Calculated properties

At the r²SCAN+rVV10 level, GdPSe2S2 in P-1 shows an electron band mass of 1.20 m_e.
According to r²SCAN+rVV10, K2 Pa1 Se6 U2 in C2/m, No. 12 has an electron band mass of 0.75 m_e.
According to r²SCAN+rVV10, PbSmInBr6 in P-31c has an electron band mass of 2.00 m_e.
At the r²SCAN+rVV10 level, Ag3 Hf1 Rb1 S4 in P-43m, No. 215 shows an electron band mass of 0.35 m_e.
At the r²SCAN+rVV10 level, Au2 Bi2 K1 Rb3 in Pm, No. 6 shows an electron band mass of 0.37 m_e.
According to r²SCAN, La1 Na2 O6 Pu1 in P21/c, No. 14 has an electron band mass of 13.00 m_e.
According to r²SCAN, N2 O1 Zr2 in P1, No. 1 has an electron band mass of 0.72 m_e.
At the r²SCAN+rVV10 level, potassium pentaselenide in P212121, No. 19 shows an electron band mass of 0.90 m_e.